First-principles data

1. orthorhombic O2Rb2Sn [P212121]: r2SCAN Rb 4p PDOS per atom integrated over occupied states 6.0, band center ε_4p − E_VBM of occupied Rb states -11.05 eV, Sn 5s PDOS per atom integrated over occupied states 1.3, band center ε_5s − E_VBM of occupied Sn states -4.91 eV, Sn 5p PDOS per atom integrated over occupied states 1.5, band center ε_5p − E_VBM of occupied Sn states -2.39 eV
2. rhombohedral Co2CsF9Ra2 [R3m]: HSE06 calculated bandgap energy 5.16 eV
3. tetragonal AgAu4La2Zn3 [P-4m2]: r2SCAN N(EF) 0.58 per eV per atom
4. monoclinic Au2Ba3Rh2 [C2/m]: r2SCAN (remark: metallic, and in good metals electrons carry most of the heat) bulk/shear modulus ratio 2.36, longitudinal acoustic velocity 2.84 km s⁻¹, transverse sound velocity 1.48 km s⁻¹, Debye sound velocity vD 1.65 km s⁻¹, Debye temperature 158 K, κL,min 0.33 W/m-K